{"compound": "ordered CuGaSe0.25S0.25Te1.5", "space_group": "Pm", "method": "DFT-PBEsol", "mean bond length between the Cu site and its 6 nearest neighbours [Å]": 2.716}
{"compound": "CuGeF4", "space_group": "C2/c", "method": "DFT-PBEsol", "mean bond length between the Cu site and its 6 nearest neighbours [Å]": 2.069}